Calculated properties

formula  space group  theory  result
BaSr2SnSe4  Imma  r2SCAN+rVV10  number of 5p electrons per barium atom in filled states 6.0; centroid of the occupied Ba 5p PDOS (E$_{VBM}$ = 0) -12.21 eV; number of 5s electrons per tin atom in filled states 1.9; centroid of the occupied Sn 5s PDOS (E$_{VBM}$ = 0) -5.26 eV; number of 5p electrons per tin atom in filled states 1.6; number of 4p electrons per selenium atom in filled states 5.2
Ba3Cu2Sn7  Cmmm  r²SCAN  number of 5p electrons per barium atom in filled states 6.0; Ba 5p-band center vs. E$_F$ (occupied states) -13.53 eV; number of 3d electrons per copper atom in filled states 9.7; Cu 3d-band center vs. E$_F$ (occupied states) -3.18 eV; number of 5s electrons per tin atom in filled states 1.7; Sn 5s-band center vs. E$_F$ (occupied states) -6.96 eV
hexagonal Cs$_3$Nb$_2$Cl$_9$ (cesium niobium chloride)  P6$_3$/mmc, No. 194  r2SCAN+rVV10  number of 5p electrons per cesium atom in filled states 6.0; centroid of the occupied Cs 5p PDOS (E$_{VBM}$ = 0) -8.37 eV; number of 4d electrons per niobium atom in filled states 3.8; number of 3p electrons per chlorine atom in filled states 5.5; centroid of the occupied Cl 3p PDOS (E$_{VBM}$ = 0) -4.03 eV
cubic intermetallic NiInSn  F$\bar{4}$3m, No. 216  r²SCAN  number of 3d electrons per nickel atom in filled states 8.9; Ni 3d-band center vs. E$_F$ (occupied states) -1.98 eV; number of 5s electrons per indium atom in filled states 1.2; In 5s-band center vs. E$_F$ (occupied states) -6.02 eV; number of 5p electrons per indium atom in filled states 2.1; In 5p-band center vs. E$_F$ (occupied states) -3.95 eV
hexagonal intermetallic La$_7$Pt$_3$  P6$_3$mc, No. 186  r²SCAN  number of 5d electrons per lanthanum atom in filled states 2.2; La 5d-band center vs. E$_F$ (occupied states) -1.62 eV; number of 4f electrons per lanthanum atom in filled states 0.1; La 4f-band center vs. E$_F$ (occupied states) -1.90 eV; number of 5d electrons per platinum atom in filled states 8.8; Pt 5d-band center vs. E$_F$ (occupied states) -3.64 eV
monoclinic SSeSr$_4$Te$_2$  P2/m, No. 10  r2SCAN+rVV10  number of 5s electrons per tellurium atom in filled states 1.8; centroid of the occupied Te 5s PDOS (E$_{VBM}$ = 0) -9.69 eV; number of 5p electrons per tellurium atom in filled states 5.4; centroid of the occupied Te 5p PDOS (E$_{VBM}$ = 0) -1.24 eV; number of 4p electrons per selenium atom in filled states 5.4; centroid of the occupied Se 4p PDOS (E$_{VBM}$ = 0) -1.84 eV
triclinic C$_{15}$H$_{15}$N$_3$OS  P$\bar{1}$, No. 2  r2SCAN+rVV10  number of 2p electrons per carbon atom in filled states 2.8; centroid of the occupied C 2p PDOS (E$_{VBM}$ = 0) -5.03 eV; number of 1s electrons per hydrogen atom in filled states 0.6; centroid of the occupied H 1s PDOS (E$_{VBM}$ = 0) -6.12 eV; number of 2p electrons per oxygen atom in filled states 4.7; centroid of the occupied O 2p PDOS (E$_{VBM}$ = 0) -5.04 eV
rhombohedral Na$_4$Cr$_3$NpS$_8$ (sodium chromium neptunium sulfide)  R$\bar{3}$m, No. 166  r²SCAN  number of 3d electrons per chromium atom in filled states 4.6; centroid of the occupied Cr 3d PDOS (E$_{VBM}$ = 0) -3.08 eV; number of 6d electrons per neptunium atom in filled states 2.2; number of 5f electrons per neptunium atom in filled states 4.1; centroid of the occupied Np 5f PDOS (E$_{VBM}$ = 0) -0.69 eV; number of 3p electrons per sulfur atom in filled states 4.8
orthorhombic intermetallic La$_2$RhIn  Pnma, No. 62  r²SCAN  number of 5s electrons per indium atom in filled states 1.2; In 5s-band center vs. E$_F$ (occupied states) -5.51 eV; number of 5p electrons per indium atom in filled states 2.0; In 5p-band center vs. E$_F$ (occupied states) -1.68 eV
NaCr(CO3)(SO4)  P21  r2SCAN+U  number of 3d electrons per chromium atom in filled states 4.1; centroid of the occupied Cr 3d PDOS (E$_{VBM}$ = 0) -1.99 eV; number of 2p electrons per carbon atom in filled states 1.4; centroid of the occupied C 2p PDOS (E$_{VBM}$ = 0) -5.54 eV; number of 3p electrons per sulfur atom in filled states 1.2; centroid of the occupied S 3p PDOS (E$_{VBM}$ = 0) -7.34 eV
gamma1-Al$_8$Cr$_5$  -  r²SCAN  number of 3d electrons per chromium atom in filled states 5.2; Cr 3d-band center vs. E$_F$ (occupied states) -2.31 eV; number of 3p electrons per aluminum atom in filled states 2.3; Al 3p-band center vs. E$_F$ (occupied states) -3.97 eV
rhombohedral Ba$_3$GdIrO$_6$ (barium gadolinium iridium oxide)  R$\bar{3}$c, No. 167  r²SCAN  number of 5p electrons per barium atom in filled states 5.8; centroid of the occupied Ba 5p PDOS (E$_{VBM}$ = 0) -12.19 eV; number of 5d electrons per gadolinium atom in filled states 1.3; centroid of the occupied Gd 5d PDOS (E$_{VBM}$ = 0) -3.61 eV; number of 4f electrons per gadolinium atom in filled states 7.1; centroid of the occupied Gd 4f PDOS (E$_{VBM}$ = 0) -3.50 eV
tetragonal Y$_2$Ni$_3$AuSi$_4$ (yttrium nickel gold silicide)  P$\bar{4}$m2, No. 115  r²SCAN  number of 4d electrons per yttrium atom in filled states 2.3; Y 4d-band center vs. E$_F$ (occupied states) -2.92 eV; number of 3d electrons per nickel atom in filled states 8.9; Ni 3d-band center vs. E$_F$ (occupied states) -2.41 eV; number of 5d electrons per gold atom in filled states 9.5; Au 5d-band center vs. E$_F$ (occupied states) -6.05 eV
hexagonal AsTe$_3$Ti$_3$  P6$_3$/m, No. 176  r2SCAN+rVV10  number of 3d electrons per titanium atom in filled states 2.9; Ti 3d-band center vs. E$_F$ (occupied states) -2.11 eV; number of 4s electrons per arsenic atom in filled states 1.6; As 4s-band center vs. E$_F$ (occupied states) -11.36 eV; number of 4p electrons per arsenic atom in filled states 3.9; As 4p-band center vs. E$_F$ (occupied states) -3.46 eV
tetragonal BaAg$_2$Sb$_2$ (barium silver antimonide)  P4/nmm, No. 129  r2SCAN+rVV10  number of 5p electrons per antimony atom in filled states 4.1; Sb 5p-band center vs. E$_F$ (occupied states) -2.63 eV
hexagonal intermetallic SrCuGa  P$\bar{6}$2m, No. 189  r²SCAN  number of 3d electrons per copper atom in filled states 9.8; Cu 3d-band center vs. E$_F$ (occupied states) -3.00 eV; number of 4s electrons per gallium atom in filled states 1.4; Ga 4s-band center vs. E$_F$ (occupied states) -5.74 eV; number of 4p electrons per gallium atom in filled states 2.7; Ga 4p-band center vs. E$_F$ (occupied states) -2.11 eV